DFT results

AlScO3 [Cm] | PBE | calculated band gap: 4.0 eV
HfZr2SnO8 [C222], on the lattice of HfZr2TiO8 | r²SCAN | calculated band gap: 4.9 eV